DFT results

LDA gives monoclinic PdSnSe4 in P2_1/c, monoclinic an electronic density of states near the Fermi level (within about 0.4 eV) of 0.439 states/eV per atom.
HSE gives the neutral Zn vacancy (V_Zn) in tetragonal YZnGa5 in P4/mmm, tetragonal (28 atoms per supercell) an electronic density of states near the Fermi level (within about 0.4 eV) of 0.294 states/eV per atom.
GGA-PBEsol predicts that MnFeAu4Ag12 in P-1 has a volume per atom of 16 Å³ per atom.
GGA-PBEsol gives Al substituting for Zn (site 1 of 3) in Sr4Zn3Si in Pmm2 (1 in 12) a ΔE_sub of 0.1 eV.
GGA-PBEsol predicts that hexagonal Ti2FeAl3 in P6_3/mmc, hexagonal has a unit-cell edge length a of 5.040 Å and a lattice parameter c of 7.910 Å.
PET-MAD-S 1.6 (machine-learned potential) gives orthorhombic ordered Sc1.5In0.5ZnN in Amm2, orthorhombic a formation energy per atom of -1.0 eV atom⁻¹.
r2SCAN+rVV10 predicts that the neutral Au vacancy (V_Au) in tetragonal Nb7Au in P4/mmm, tetragonal (Au-rich limit, 32-atom supercell) has a formation energy of 3.2 eV.
GGA-PBEsol predicts that a (100) slab of tetragonal PdPtGe in I-4m2, tetragonal (4.0-Å-thick slab) has a surface energy σ of 1.4 J/m².
r²SCAN predicts that Bi substituting for Y (12-fold site) in YSi3 in I4/mmm (1 in 8) (remark: doubtful) has a ΔE_sub of 4.8 eV.
r²SCAN gives Pb on the In site (Pb_In) (site 1 of 2) in monoclinic YScInN3 in C2, monoclinic (substitution level 1/6) a total spin moment per cell of 1 μ_B and a maximum site-projected spin moment of 0.173 μ_B.
WC gives monoclinic ordered AlP0.2Sb0.2As0.6 in Cm, monoclinic a volume per atom of 24 Å³ per atom.
MACE-MPA-0 (machine-learned potential) gives a neutral Ge-on-Sn antisite defect (Ge_Sn) (site 3 of 6) in monoclinic ordered Sn0.375Ge0.4375Si0.1875 in Pm, monoclinic (32-atom simulation cell, with respect to the elemental phases) a formation energy of -0.2 eV.
BEEF-vdW predicts that tetragonal NbPt6Sn in P4/mmm, tetragonal has an electronic density of states near the Fermi level (within about 0.4 eV) of 0.623 states/eV per atom.
GGA-PBEsol predicts that the (100) surface of MnFeAl2 in I-4m2 (3.6 Å film) has a magnetization M of 0.8 μB/atom.
r2SCAN+SOC gives a (010) slab of monoclinic Sc3GeTe2 in C2/c, monoclinic (6.0-Å-thick slab) an electronic density of states near the Fermi level (within about 0.2 eV) of 0.538 states/eV per atom.
r²SCAN gives a (110) slab of tetragonal Co3PdNi2 in P4/mmm, tetragonal (7.1-Å-thick slab) an electronic density of states near the Fermi level (within about 0.2 eV) of 0.905 states/eV per atom, a spin polarisation near the Fermi level of -67.60 % and a maximum site-projected spin moment of 2.191 μ_B.